Computed values

formula & case & theory & remark & result \\
\hline
wurtzite Al0.75Sc0.25N with Si on 6.25% of the cation sites and compensating vacancies on 2.08% of the cation sites & (0001) film at -1% biaxial strain, one quasi-random Al32Sc12Si3N48 cell, lowest unconstrained path found for polarization reversal in 48 formula units & DFT (r2SCAN) & not checked against measurements & polarization switching barrier 68.0 meV per formula unit \\
clean Cu(111) & reaction Me* → CH2* + H* (ligand's decomposition on a metal; following CH4 → Me* + H), cell cross-section 0.88 nm² parallel to the surface & r2SCAN+rVV10 & - & Bader charge of the reacting C atom at the transition state -0.53 e; Bader charge of the reacting H atom at the transition state -0.13 e \\